PBE run on trigonal C3Ge9Sn4 [P3m1] finished: density of electronic states g(E) within roughly 0.4 eV on either side of the Fermi level = 0.163 states/eV per atom
PBE run on Nb2TiWO8 [Cm] finished: density of electronic states g(E) within roughly 0.4 eV on either side of the Fermi level = 0.349 states/eV per atom
LDA run on trigonal MoReSe8Sn2 [P3m1] finished: density of electronic states g(E) within roughly 0.4 eV on either side of the Fermi level = 0.430 states/eV per atom
PBE run on Ti4Nb2C3N3 [Pm], -0.8% biaxial strain in the (001) plane finished: density of electronic states g(E) within roughly 0.4 eV on either side of the Fermi level = 0.332 states/eV per atom
LDA run on monoclinic C3HfMoTa [C2/c] finished: density of electronic states g(E) within roughly 0.4 eV on either side of the Fermi level = 0.401 states/eV per atom
LDA run on monoclinic CdCu5O6 [Cm] finished: density of electronic states g(E) within roughly 0.4 eV on either side of the Fermi level = 0.888 states/eV per atom
PBEsol run on tetragonal Cr2N2NbW [P4/nmm], under biaxial strain of -1.5% in the (100) plane finished: density of electronic states g(E) within roughly 0.4 eV on either side of the Fermi level = 0.427 states/eV per atom, strain energy = 8.644 meV per atom, average in-plane stress (tensile positive) = -8.825 GPa
r2SCAN run on orthorhombic NbPt2Si3 [Pmc21] finished: density of electronic states g(E) within roughly 0.4 eV on either side of the Fermi level = 0.279 states/eV per atom
r2SCAN run on monoclinic AlB2In3N6 [Cm] finished: density of electronic states g(E) within roughly 0.4 eV on either side of the Fermi level = 0.051 states/eV per atom
revTPSS run on monoclinic S4Se4Sn3Ti [C2/m], under biaxial strain of +3% in the (010) plane finished: density of electronic states g(E) within roughly 0.4 eV on either side of the Fermi level = 0.258 states/eV per atom
PBEsol run on hexagonal C6La [P63/mmc] (remark: doubtful) finished: density of electronic states g(E) within roughly 0.4 eV on either side of the Fermi level = 0.223 states/eV per atom
PBEsol run on hexagonal N3NbTaTi [P-6m2], +2% [11-20] uniaxial strain finished: density of electronic states g(E) within roughly 0.4 eV on either side of the Fermi level = 0.369 states/eV per atom
r2SCAN run on SnSi5Ge5C [Pm] finished: density of electronic states g(E) within roughly 0.4 eV on either side of the Fermi level = 0.086 states/eV per atom
PW91 run on tetragonal CrN [I4/mmm], -2.4% [110] uniaxial strain finished: density of electronic states g(E) within roughly 0.4 eV on either side of the Fermi level = 0.522 states/eV per atom, highest spin magnetic moment among all atomic sites = 2.186 Bohr magnetons; vs measured: unstrained CrN (orthorhombic, Pnma): ordered moment = 2.4 μB (for Cr)
LDA run on AuAg2Cu2In7 [P2], at 4 GPa finished: density of electronic states g(E) within roughly 0.4 eV on either side of the Fermi level = 0.349 states/eV per atom
PBE+D3(BJ) run on trigonal Hf3S10V2 [P-3m1] (remark: doubtful) finished: density of electronic states g(E) within roughly 0.4 eV on either side of the Fermi level = 0.341 states/eV per atom, highest spin magnetic moment among all atomic sites = 1.105 Bohr magnetons
r2SCAN run on trigonal MoN2W [P3m1] finished: density of electronic states g(E) within roughly 0.4 eV on either side of the Fermi level = 0.542 states/eV per atom, relative energy taking the P-6m2 atomic ordering with 8% unlike-species pairs as zero = -9.308 meV per atom
LDA run on monoclinic HfN3Zr2 [C2/m], -3% [001] uniaxial strain finished: density of electronic states g(E) within roughly 0.4 eV on either side of the Fermi level = 0.314 states/eV per atom
PBE run on hexagonal FeSe [P63/mmc], spin-polarized, FM finished: density of electronic states g(E) within roughly 0.4 eV on either side of the Fermi level = 0.994 states/eV per atom, spin polarisation of the electronic states near the Fermi level = -36.80 %, highest spin magnetic moment among all atomic sites = 2.194 Bohr magnetons
PBEsol run on PbSiGe2 [P-4m2], -3% uniaxial strain along [110] finished: density of electronic states g(E) within roughly 0.4 eV on either side of the Fermi level = 0.162 states/eV per atom, strain energy = 4.335 meV per atom, stress along the uniaxial loading direction (positive for tension) = -1.651 GPa
GFN1-xTB (tight binding) run on monoclinic Pt5Se4 [P21/c], -4.5% biaxial strain parallel to (001), zero out-of-plane strain finished: density of electronic states g(E) within roughly 0.4 eV on either side of the Fermi level = 0.345 states/eV per atom, strain energy = 74.60 meV per atom, average in-plane stress (tensile positive) = -15.29 GPa
rev-vdW-DF2 run on orthorhombic MoNbSe8W2 [Pmm2], +1% [001] uniaxial strain (remark: doubtful: the average over energy may be far from the value at the Fermi level itself, and can even change the other way) finished: density of electronic states g(E) within roughly 0.4 eV on either side of the Fermi level = 0.268 states/eV per atom
PBEsol run on Si8Ge7C [F-43m], -1% biaxial strain in the (001) plane finished: density of electronic states g(E) within roughly 0.4 eV on either side of the Fermi level = 0.107 states/eV per atom, strain energy = 1.905 meV per atom, average in-plane stress (tensile positive) = -1.539 GPa
r2SCAN run on Mo2SiGe3 [Pm], +3% biaxial strain in the (001) plane, other dimensions held finished: density of electronic states g(E) within roughly 0.4 eV on either side of the Fermi level = 0.122 states/eV per atom, strain energy = 32.27 meV per atom, average in-plane stress (tensile positive) = 10.69 GPa